Calculated properties

We ran transition-state theory on r²SCAN+rVV10 on one He atom in bridged organosilica glass (SiCOH) with 25% CH₂ and 75% O bridges (simulated as Si₃₂C₁₆O₄₈H₃₂) (in the ring of 8 Si, 2 C and 6 O atoms forming one cell's bottleneck, centered 1.22 Å from the closest atom of the undeformed glass, with a closest contact of 2.13 Å between He and H) (remark: not checked against measurements; the glass is a bond-switching model; uncertain by an order of magnitude or more; a real film may be far more permeable) and found that its log10 of the permeability in mol/(m s Pa) (that cell's, dilute gas, 25 °C) is -16.2, its log10 of the permeability in mol/(m s Pa) (that cell's, dilute gas, 200 °C) is -14.9 and its log10 of the permeability in mol/(m s Pa) (that cell's, dilute gas, 400 °C) is -14.2.

When SiMe3(OMe) adsorbed on hydroxylated anatase TiO2(001), with 4.7 terminal OH per nm² (coverage 0.78 per nm², intact) is calculated with rev-vdW-DF2//r²SCAN+rVV10 (remark: not checked against measurements; the real surface's reconstruction is left out), the adsorption energy (negative if bound) is -0.80 eV.

When geminally hydroxylated α-quartz SiO₂(0001) (9.7 silanols per nm²) after 3.5 OH per nm² have been replaced with F (1.44 nm² surface cell) is calculated with r²SCAN+rVV10 (remark: from a provisional projection), the mean ICOHP of the intact back bonds to O before the modification (surface Si bonded to 1 F of the added atoms) is -8.92 eV and the mean ICOHP of the intact back bonds to O after the modification (surface Si bonded to 1 F of the added atoms) is -9.07 eV.

When the reaction [C4H10O3P]H* + Hf(NMe2)4 → [C4H10O3P]Hf(NMe2)3* + HNMe2 (Hf(NMe2)4 = tetrakis(dimethylamido)hafnium) at a full inhibitor layer of butylphosphonic acid (bound by BuPO3H2 → PC4H10O3* + ½ H2; 5.4 per nm²) on bare (110) face of tungsten (cell footprint 1.48 nm², gas pressure set to 10 Pa) is calculated with transition-state theory on rev-vdW-DF2//r²SCAN+rVV10 (remark: not checked against measurements; from a constrained structure, not a true saddle; with estimated vibrations), the Arrhenius activation energy of the reaction from the adsorbed state (250 °C) is 5.16 eV, the log10 of the rate constant of the reaction from the adsorbed state in s⁻¹ (250 °C) is -41.2 and the log10 of the reaction probability per collision (250 °C) is -55.3.

When the gas-phase dissociative ionization e⁻ + Ti(OEt) → Ti + OEt⁺ (rearranged) + 2 e⁻ is calculated with PBE0-D3(BJ)//ωB97X-D3(BJ) (remark: not checked against measurements; a ground state's spin is unsure), the thermochemical threshold energy at 0 K is 10.50 eV.

When the reaction [C4H9O3P]H* + HfCl4 → [C4H9O3P]HfCl3* + HCl at a full inhibitor layer of butylphosphonic acid (bound by BuPO3H2 + OH* → PC4H10O3* + H2O; 3.4 per nm²) on a-MoO₃ surface (4.1 OH nm⁻²) representing the native oxide of molybdenum (1.46 nm² supercell) is calculated with HSE06-D3(BJ)//r²SCAN+rVV10 (remark: not checked against measurements; a structure isn't fully relaxed; from a constrained structure, not a true saddle; one patch of a glass that a learned potential made), the activation barrier (from the adsorbed state) is 0.36 eV.

When anatase TiO2 with 1 Be for Ti and 2 Sb for Ti in 8 formula units (lowest arrangement found, stress-free, space group P1, the ideal anatase cell's axes a ≤ b) is calculated with GGA-PBEsol (remark: the same calculation in PBEsol on the r2SCAN+rVV10 structure missed its lab check), the optical permittivity along a is 5.31, the optical permittivity along b is 5.38 and the optical permittivity along c is 5.17.

We ran PBE0-D3(BJ)/SMD//B3LYP-D4 on the aqueous oxidation of the Si-Si bond of SiH(GeH3)(SiH3)-SiH3 (a cluster model of SiGe) by peracetic acid (3 additional explicit water molecules, 1 M etchant, single-step oxidation) (remark: this method missed its lab check) and found that its Gibbs energy barrier at 25 °C (largest rise from the reactants or any minimum reached first) is 100.7 kJ/mol and its log10 of the Eyring rate per bond in s⁻¹ (25 °C, 1 mol/L of etchant) is -4.8.

When the band of the rock of GeH3 bonded to Ge (2 modes per cell) at the reacting site after the step GeH4(g) → GeH3* + H* (at the two atoms of one dimer (bare Si and bare Ge)) on otherwise H-covered Si(001)-2×1 (2.4 nm² cell) is calculated with GGA-PBEsol (remark: not checked against measurements; the product may have lower forms), the infrared intensity (per cell, field normal to the surface) is 0.9 km/mol.

When the reaction F* + HfCl4 → Cl* + HfFCl3 on fluorine-functionalized amorphous Al₂O₃ at a coverage of 7.2 F/nm² (cell footprint 1.11 nm², gas pressure set to 10 Pa) is calculated with transition-state theory on optB88-vdW//r²SCAN+rVV10 (remark: not checked against measurements; one patch of a glass that a learned potential made; other bonds change too; the slab has a lower form; with estimated vibrations), the Arrhenius activation energy of desorption of the gaseous product (250 °C) is 1.45 eV and the log10 of the rate constant of desorption of the gaseous product in s⁻¹ (250 °C) is 4.4.

We ran ωB97M-V//ωB97X-D3(BJ) on the gas-phase dissociation Hf(NH2)2(NMe2)⁺ → Hf(NH2)(NMe2)⁺ + NH2 (remark: not checked against measurements) and found that its dissociation energy at 0 K is 4.80 eV.

We ran r2SCAN meta-GGA on a N–Si defect pair (Nᵢ–Si_Hf) in baddeleyite-type hafnia (charge +3, C1 symmetry, local vibrational mode: the 3rd highest of 4) (remark: its lab check passed, but had no case like this; may lie within the host's longitudinal optical band) and found that its harmonic wavenumber is 852 cm-1, its harmonic wavenumber (¹⁵N in place of ¹⁴N at the defect's N) is 843 cm-1, its harmonic wavenumber (³⁰Si in place of ²⁸Si at the defect's Si) is 851 cm-1 and its harmonic wavenumber (¹⁸O in place of ¹⁶O at an O 1.38 Å from the defect's N) is 841 cm-1.